* cubic yttria (space group Ia-3, No. 206), tantalum-for-yttrium substitution (site 1 of 2), 1 of 16 replaced: GGA-PBEsol (remark: doubtful: the cell isn't fully relaxed) M_tot per cell 0.593 μB, highest spin magnetic moment among all atomic sites 0.386 μB
* alpha-GeSe (space group Pnma), Fe substituting for Ge, 1 in 16: r2SCAN meta-GGA M_tot per cell 4 μB, highest spin magnetic moment among all atomic sites 3.373 μB
* Bi2HgRb2Cs2 (space group R-3m, No. 166), tin-for-bismuth substitution, 1 of 8 replaced: DD-r2SCANH M_tot per cell 1 μB, highest spin magnetic moment among all atomic sites 0.276 μB
* tau-manganese aluminum, bismuth-for-manganese substitution, 1 of 16 replaced: r2SCAN meta-GGA (remark: doubtful) M_tot per cell 42.39 μB
* chalcopyrite silver aluminium telluride, arsenic-for-tellurium substitution, 1 of 16 replaced: SCAN+rVV10 M_tot per cell 0.966 μB, highest spin magnetic moment among all atomic sites 0.185 μB
* pyrite-type SiN2, arsenic-for-silicon substitution, 1 of 8 replaced: mBEEF M_tot per cell 0.984 μB, highest spin magnetic moment among all atomic sites 0.212 μB
* silver indium telluride (space group I-42d, No. 122), manganese-for-silver substitution, 1 of 8 replaced: r2SCAN+rVV10 (remark: doubtful: the moment doesn't fit the electron count, so bands are partly filled on this k-mesh) M_tot per cell 4.191 μB, highest spin magnetic moment among all atomic sites 4.318 μB
* CdCa2I6 (space group C2/m, No. 12), neutral vacancy on the iodine sublattice (next to 2 Ca and 1 Cd), simulation box of 27 atoms: DFT-LDA (remark: doubtful) M_tot per cell 0.498 μB, highest spin magnetic moment among all atomic sites 0.103 μB
* CaSr2NAs (space group Imma, No. 74), carbon-for-arsenic substitution, 1 of 6 replaced: DFT-LDA M_tot per cell 0.926 μB, highest spin magnetic moment among all atomic sites 0.285 μB
* LiNbO2 (space group P63/mmc), Re substituting for Nb, 1 in 8: r2SCAN meta-GGA M_tot per cell 2 μB, highest spin magnetic moment among all atomic sites 0.648 μB
* 2H-SnS2 (space group P-3m1), Cr substituting for Sn, 1 in 9: HSE06 hybrid DFT (remark: doubtful) M_tot per cell 2 μB
* Sn3Ba4O10 (space group I4/mmm, No. 139), bismuth-for-tin substitution (site 1 of 2), 1 of 6 replaced: DFT-LDA (remark: doubtful) M_tot per cell 0.375 μB, highest spin magnetic moment among all atomic sites 0.070 μB
* Fr2HCl (space group R-3m, No. 166), barium-for-francium substitution, 1 of 14 replaced: MVS (remark: doubtful: the moment doesn't fit the electron count, so bands are partly filled on this k-mesh) M_tot per cell 0.740 μB, highest spin magnetic moment among all atomic sites 0.020 μB
* HfZr2CrN4 (space group I-4m2), neutral Hf vacancy, 32-atom cell: HSE03 (remark: doubtful) M_tot per cell 13.39 μB
* yttrium lithium fluoride (space group I4_1/a, No. 88), neutral vacancy on the yttrium sublattice, simulation box of 24 atoms: r2SCAN+D3(BJ) M_tot per cell 3 μB, highest spin magnetic moment among all atomic sites 0.491 μB
* NiTeO4 (space group Imma, No. 74), neutral vacancy on the oxygen sublattice (next to 1 Ni and 2 Te), simulation box of 24 atoms: GGA-PBEsol (remark: not the ground state) M_tot per cell 8 μB, highest spin magnetic moment among all atomic sites 1.524 μB
* scheelite-type zirconium germanate, scandium-for-germanium substitution, 1 of 8 replaced: HSE06 hybrid DFT M_tot per cell 1 μB
* Rb5AgSb2 (space group R-3m), neutral Sb vacancy, 32-atom cell: r2SCAN meta-GGA (remark: doubtful: the moment doesn't fit the electron count, so bands are partly filled on this k-mesh) M_tot per cell 0.750 μB, highest spin magnetic moment among all atomic sites 0.008 μB
* Ba8Sb4OH2 (space group I4/mmm, No. 139), neutral vacancy on the barium sublattice (next to 4 H), simulation box of 30 atoms: LAK (remark: doubtful: the moment doesn't fit the electron count, so bands are partly filled on this k-mesh) M_tot per cell 1.561 μB, highest spin magnetic moment among all atomic sites 0.133 μB
* Ag2SbBS4 (space group Pmn2_1, No. 31), neutral boron-on-sulfur antisite defect (site 1 of 3), simulation box of 32 atoms: r2SCAN meta-GGA M_tot per cell 1 μB, highest spin magnetic moment among all atomic sites 0.145 μB
* NaHClBr (space group Cm, No. 8), sulfur-for-bromine substitution, 1 of 9 replaced: DFT-LDA M_tot per cell 1 μB, highest spin magnetic moment among all atomic sites 0.379 μB
* h-tungsten(VI) oxide (space group P6/mmm, No. 191), manganese-for-tungsten substitution, 1 of 6 replaced: r2SCAN+rVV10 (remark: doubtful: the moment doesn't fit the electron count, so bands are partly filled on this k-mesh) M_tot per cell 4.12 μB, highest spin magnetic moment among all atomic sites 2.251 μB
* CdZnSe2 (space group I-42d), Sb substituting for Se, 1 in 16: EV93 (remark: doubtful) M_tot per cell 0.339 μB, highest spin magnetic moment among all atomic sites 0.084 μB
* VSe2, I substituting for Se in a sheet, 12.5% I: WC M_tot per cell 2.998 μB, highest spin magnetic moment among all atomic sites 0.811 μB